Formula  Case  Theory  Remark  Solute-induced increase in specific grain boundary resistance [fΩ m²]  Area-normalized resistance [fΩ m²]  Average electron reflection coefficient [%]  Area-normalized Landauer conductance [×10¹⁵ S/m²]
C at the Σ5 (210)[001] symmetric tilt grain boundary of Rh (fcc)  interstitial occupancy, solute areal density of 6.19×10¹⁴ cm⁻²  r2SCAN + Landauer transport  this method missed its lab check on pure metals' clean boundaries; may not be converged  0.249  0.559  56.8  1.018
Al at the Σ7 (111) twist grain boundary in fcc Cu  replacing Cu, 0.86 solute atoms per nm²  r2SCAN + Landauer transport  this method missed its lab check on pure metals' clean boundaries; the solute changed the boundary's structure; may not be converged  -0.006  0.0978  9.84  1.006
P substituted for Si at the (131) twin boundary in TiSi2 (C54 structure)  solute density 1.37 per nm², axis labels chosen so that a < b < c  PBEsol + Landauer transport  the same calculation in r2SCAN missed its lab check on pure metals' clean boundaries; may not be converged  -0.020  1.90  54.2  0.2854
W at the Σ9 (114)[1-10] symmetric tilt grain boundary in bcc Mo  replacing Mo, 4.75 solute atoms per nm²  LAK + Landauer transport  the same calculation in r2SCAN missed its lab check on pure metals' clean boundaries; the solute hardly binds there; the solute's site lies off the boundary plane; may not be converged  0.032  0.991  54.0  0.5452
substitutional W on Al sites at the Σ3 (112)[1-10] STGB in CsCl-structured NiAl  with 4.98 solute atoms per square nanometre  r2SCAN + Landauer transport  this method missed its lab check on pure metals' clean boundaries; the solute changed the boundary's structure; may not be converged  1.12  1.41  59.7  0.4218
boron substituted for silicon at the (101) twin boundary in MnP-structured NiSi  with 0.99 solute atoms per square nanometre  r2SCAN + Landauer transport  this method missed its lab check on pure metals' clean boundaries; a lower structure may exist; may not be converged  0.15  1.83  53.3  0.2915
Cl substituting for Cu at the (211) twin boundary in θ-CuAl2  1.36 solute atoms per nm²  r2SCAN + Landauer transport  this method missed its lab check on pure metals' clean boundaries; may include another fault beside the boundary; may not be converged  0.216  1.13  51.8  0.4586
Zn substituting for Sc at the Σ5 (210)[001] symmetric tilt grain boundary in L12 Al3Sc  with 0.89 solute atoms per square nanometre  LAK + Landauer transport  the same calculation in r2SCAN missed its lab check on pure metals' clean boundaries; may not be converged  0.16  1.72  49.7  0.2893